Formula	Symmetry	Case	Method	Result
TiHfPb₂O₆	P4mm	-1.6% biaxial strain in the (110) plane	MACE-MPA-0 (machine-learned potential)	energy relative to the unstrained cell 4.481 meV/atom; mean in-plane stress, positive in tension -3.373 GPa
Ti4TaW3C4	Cm	+1% biaxial strain in the (001) plane	PET-MAD-S 1.6 (machine-learned potential)	energy relative to the unstrained cell 3.087 meV/atom; mean in-plane stress, positive in tension 3.946 GPa
Hf3MoC4	R-3m	+0.75% biaxial strain in the (0001) plane	PET-MAD-S 1.6 (machine-learned potential)	energy relative to the unstrained cell 2.179 meV/atom; mean in-plane stress, positive in tension 3.890 GPa
silver lanthanum tungstate	C2/m	-2% biaxial strain in the (001) plane	DFT-PBEsol	energy relative to the unstrained cell 4.237 meV/atom; mean in-plane stress, positive in tension -2.302 GPa
ordered ZnS₀.₆Se₀.₄	Cm	+2% uniaxial strain along [001]	Stillinger-Weber (force field)	energy relative to the unstrained cell 2.536 meV/atom; uniaxial stress, positive in tension 1.939 GPa
CdI2	-	sheet, -3% biaxial strain in its plane	SevenNet-0 (machine-learned potential)	energy relative to the unstrained cell 9.622 meV/atom; mean in-plane stress, positive in tension -1.016 N/m
Ca₂Rb₂AsSb	P4mm	+1% biaxial strain in the (001) plane	PBEsol+D3(BJ)	energy relative to the unstrained cell 0.772 meV/atom; mean in-plane stress, positive in tension 0.378 GPa
Ta5Ge3	I4/mcm	-0.5% biaxial strain in the (001) plane	PET-OMAD-S (machine-learned potential)	energy relative to the unstrained cell 0.877 meV/atom; mean in-plane stress, positive in tension -1.736 GPa
cubic BaZrO3	Pm-3m	-2.4% uniaxial strain along [110]	rigid-ion Morse (force field)	energy relative to the unstrained cell 6.523 meV/atom; uniaxial stress, positive in tension -5.905 GPa
Cu	Fm-3m	+1.5% biaxial strain in the (110) plane	EAM (force field)	energy relative to the unstrained cell 4.200 meV/atom; mean in-plane stress, positive in tension 3.689 GPa
Mg₂SrCO	P3m1	-0.8% biaxial strain in the (10-10) plane	SevenNet-0 (machine-learned potential)	energy relative to the unstrained cell 0.632 meV/atom; mean in-plane stress, positive in tension -0.808 GPa
WMoS2Se2	P3m1	+2% biaxial strain in the (0001) plane	CHGNet 0.3.0+D3(BJ) (machine-learned potential)	energy relative to the unstrained cell 9.300 meV/atom; mean in-plane stress, positive in tension 3.971 GPa
Ni₂CoMn	Pmmm	-1.6% uniaxial strain along [100]	MEAM (force field)	energy relative to the unstrained cell 1.991 meV/atom; uniaxial stress, positive in tension -3.615 GPa
ordered Sn₀.₅Si₀.₁₂₅Ge₀.₃₇₅	Cm	+3% biaxial strain in the (001) plane, other dimensions held	PET-OMAD-S (machine-learned potential)	energy relative to the unstrained cell 17.08 meV/atom; mean in-plane stress, positive in tension 3.041 GPa
Sn₂PbSrO₆	I4̄2m	+2% uniaxial strain along [001]	DFT-PBE	energy relative to the unstrained cell 2.956 meV/atom; uniaxial stress, positive in tension 3.493 GPa
ZnHg₂CdS₄	Amm2	+4.5% biaxial strain in the (100) plane, other dimensions held	PET-OMAD-S+D3(BJ) (machine-learned potential)	energy relative to the unstrained cell 40.27 meV/atom; mean in-plane stress, positive in tension 5.726 GPa